DFT results

According to RPBE, interstitial H at the coincidence interface of Si-terminated NiSi2(111) with Ti-terminated TiN(111) (one impurity atom per 0.88 nm², near-coincidence match of 7:12 surface cells, in-plane rotation 10.9°, misfit accommodated by straining TiN -2.8% and -2.8%) (remark: not checked against measurements; an idealized interface, with no sites tried inside the TiN) has a segregation energy from an interstitial site in bulk NiSi2 (negative if bound) (most stable site) of -1.81 eV.

According to HSE06-D3//r2SCAN+rVV10, the CF2 adsorption complex on OH-covered amorphous SiO2, with 4.1 OH groups/nm² (coverage 0.69 per nm², reacted: its C on 1 O and 1 Si, inserted into a surface bond, and in the surface 1 Si-O bond opened) (remark: the same calculation in r2SCAN+rVV10 missed its lab check; one small patch, and a learned potential made the glass; the surface is metastable, as it has a lower form; other products may be lower) has a reactive adsorption energy from the gas (negative if exothermic) of -1.67 eV.

At the LDA level, rutile-structured TiO2 with 2 scandium substituted for titanium and 1 missing oxygen atom per 8 formula units (energetically most favorable arrangement found, (110) epilayer strained to match SnO2, Cm space group, axes of the rutile parent cell with a ≤ b, single-domain fixed-cell response at 0 K) (remark: the same calculation in r2SCAN+rVV10 missed its lab check; for one orientation of the dopants; undoped rutile TiO2 comes out much too soft) shows a mean static permittivity of 59.8, a static permittivity normal to the film of 27.7, a static permittivity along a of 49.5, a static permittivity along b of 49.9 and a static permittivity along c of 80.0.

At the r2SCAN + T-matrix and Boltzmann transport level, substitutional Ni on the Si site in β-SiC (net charge +2 per defect, number density 1 x 10^20/cm^3, scattering by free charge carriers excluded) (remark: this method missed its lab check on dopants that give free carriers; may not be converged in the phonon mesh) shows a lattice thermal conductivity at 300 K (with only the defect's mass change) of 311 W/(m K).

According to LAK + Boltzmann transport with a constant relaxation time, ZrRe2 (P63/mmc) (r2SCAN-optimized geometry) (remark: the same calculation in r2SCAN missed its lab check on Hall coefficients for a constant mean free path) has an ordinary weak-field Hall coefficient at 295 K (negative if electron-like) (field along a) of -1.01 ×10⁻¹⁰ m³/C, an ordinary weak-field Hall coefficient at 295 K (negative if electron-like) (field along c) of 3.98 ×10⁻¹⁰ m³/C and an ordinary weak-field Hall coefficient at 295 K (negative if electron-like) (averaged over directions) of 0.653 ×10⁻¹⁰ m³/C.

At the rev-vdW-DF2//r2SCAN+rVV10 level, the etch step *Ru + *OH + HBr(g) → *Ru-Br + H2O(g) (HBr turning OH into H2O; once the site has reacted with 1 HBr) on Ru(0001), with a quarter layer of O in hcp hollows (2×2) (cell area 1.01 nm²) (remark: not checked against measurements; a barrierless path may exist; a higher saddle may lie on the way; a lower path may exist; the reference surface relaxed to a lower form; the saddle covers only a later part of the step; the saddle covers only part of the step; the saddle may be that of another motion) shows a reverse barrier (from the adsorbed products) of 0.23 eV.

At the harmonic transition-state theory on optB88-vdW//rev-vdW-DF2 level, the reaction Mo(cyclo[CCHCHCHCHCH])* → Mo* + cyclo[CCHCHCHCHCH]* on Si-terminated hexagonal MoSi2(10-11) (remark: the same calculation in rev-vdW-DF2 missed its lab check on barriers; the saddle has no imaginary mode on a rigid slab) shows a log10 of the forward rate constant in s⁻¹ (200 °C) of -3.3, a log10 of the forward rate constant in s⁻¹ (300 °C) of -0.2, a log10 of the forward rate constant in s⁻¹ (400 °C) of 1.9 and a log10 of the backward rate constant in s⁻¹ (300 °C, per site at unit coverages) of 7.8.

According to B2GP-PLYP-D3(BJ)//ωB97X-D3(BJ), the gas-phase dissociative ionization e⁻ + CH2=CMeCOOMe → CH3OC(O)CCH2⁺ (rearranged) + CH3 + 2 e⁻ (parent molecule: methyl methacrylate) (remark: this method's mean absolute error is over its lab check's limit) has a thermochemical threshold energy at 0 K of 12.38 eV.